Calculated properties

Q: What does r²SCAN give for Pt<sub>2</sub>Pd<sub>8</sub>Sb [C2/m, no. 12]?
A: The 400–700 nm absorption cross section per volume of a sphere in water in the small-particle limit is 16 μm²/μm³ and the 700–1350 nm absorption cross section per volume of a sphere in water in the small-particle limit is 3.2 μm²/μm³.

Task: estimate the r²SCAN result for Zr2Rh [I4/mmm].
Answer: 400–700 nm absorption cross section per volume of a sphere in water in the small-particle limit 13 μm²/μm³ and 700–1350 nm absorption cross section per volume of a sphere in water in the small-particle limit 4.5 μm²/μm³